First-principles data

Ga5N3P2 (R3m, rhombohedral), P_Ga^{0} (site 3 of 5), 30-atom cell, chemical potentials of the pure elements / PET-OMAD-S (machine-learned potential) / defect formation energy: 0.83 eV
YGa3 (R-3m, rhombohedral) / PET-OMAD-S (machine-learned potential) / atomic volume: 18.6 Å3/atom
(11-20) PtPd2Ni4 surface (R3m, rhombohedral), t_film = 6.6 Å / GGA-PBEsol / electronic DOS in a window of about ±0.2 eV centered on the Fermi energy: 1.633 states/eV per atom / spin polarization ratio near the Fermi energy: -68.59 % / highest spin magnetic moment among all atomic sites: 0.894 μB
(110) Ca3Pd2Au surface (P4/mmm, tetragonal), t_film = 7.4 Å / r²SCAN / electron work function: 3.13 eV
calcium titanate-type MgAl2O4, Mo_Mg, 1 in every 6 substituted / HSE / unit-cell edge length a: 2.795 Å / lattice parameter b: 9.220 Å / c-axis lattice parameter: 9.441 Å / average nearest-neighbor distance at the 6-coordinate dopant site: 2.251 Å / ΔV_atom/V_atom: 2.389 %
BeZn4S5 (I-4m2) / GGA-PBEsol / average electron effective mass: 0.21 m0
Ag2TeI6 (P-31m), sheet, 4 layers / PBEsol+D3(BJ) / conduction band minimum below the vacuum level: 4.45 eV
Pt2Si (P31m), Fe substituting for Si (9-fold site), 1 in 9 / SCAN+rVV10 / electronic DOS in a window of about ±0.4 eV centered on the Fermi energy: 0.274 states/eV per atom / spin polarization ratio near the Fermi energy: 4.32 % / net magnetic moment of the simulation cell (spin only): 4.476 μB / highest spin magnetic moment among all atomic sites: 3.419 μB
Hf3N (R-3c) / optB88-vdW / electronic DOS in a window of about ±0.4 eV centered on the Fermi energy: 0.667 states/eV per atom
(100) La3Si2C2 surface (I4/mmm, tetragonal), t_film = 9.5 Å / vdW-DF3-opt1 / electronic DOS in a window of about ±0.2 eV centered on the Fermi energy: 0.787 states/eV per atom
Ba3Ta2O7 (I4/mmm, tetragonal), v_Ta^{0}, supercell size: 24 atoms / TM / electronic DOS in a window of about ±0.4 eV centered on the Fermi energy: 0.350 states/eV per atom
Al2PBi (I-42d) / HSE / formation energy: -0.33 eV atom⁻¹
(010) La8AuZn2 surface (C2/m, monoclinic), t_film = 7.8 Å / r²SCAN / electronic DOS in a window of about ±0.2 eV centered on the Fermi energy: 1.218 states/eV per atom
(110) Zr2MoRh surface (Fm-3m, cubic), t_film = 9.2 Å / r2SCAN+rVV10 / electron work function: 4.26 eV
Zn2SiO4-V (Imma, orthorhombic), Ni_Si, 1 in every 4 substituted / HSE (remark: doubtful: the moment doesn't fit the electron count, so bands are partly filled on this k-mesh) / theoretical max. energy gap near EF: 1.917 eV / theoretical energy gap between occupied and unoccupied states: 0.000 eV / net magnetic moment of the simulation cell (spin only): 3 μB / highest spin magnetic moment among all atomic sites: 2.059 μB [measured: undoped Zn2SiO4 (willemite, R-3): band gap 5.4 eV]
HfAl3 (Fmmm) / BEEF-vdW / power reflection coefficient at 589 nm: 55.74 % / real part of the complex refractive index at 589 nm: 5.118 / real part of the complex refractive index at 193 nm: 0.832 / k (193 nm): 2.807